Calculated properties

crystal, space group, case, functional, remark, formation enthalpy [eV per atom]
Ba2Ca3Ag2, No. 12, -, mBEEF, doubtful: it includes the strain energy of another functional's geometry, -0.21
LaPtGe2, Cmcm, -, PET-MAD-S 1.6 (machine-learned potential), -, -0.99
SrPSe3, No. 14, -, vdW-DF3-opt1, doubtful: it includes the strain energy of another functional's geometry, -1.00
Cu2SiGeO6, No. 25, -, r2SCAN+D3(BJ), -, -1.66
BaAsP2, No. 2, -, r2SCAN, -, -0.80
Ba4Mg4Pb3Ge, I4mm, -, rSCAN, doubtful: it includes the strain energy of another functional's geometry, -0.63
Te2Se, No. 160, "ultrathin sheet, thickness 1 layer", r2SCAN+D3(BJ), -, 0.15
In6PAs5, No. 146, -, r2SCAN, -, -0.38
L12 TaRh3, No. 221, -, optB88-vdW, doubtful: it includes the strain energy of another functional's geometry, -0.62
Ta5VCr2, No. 139, -, MACE-MPA-0 (machine-learned potential), -, 0.03
YZrAs, No. 139, -, PET-OMAD-S (machine-learned potential), -, -1.09
Nb4AlGeC2, P-6m2, -, HSE06, doubtful: it includes the strain energy of another functional's geometry, -0.66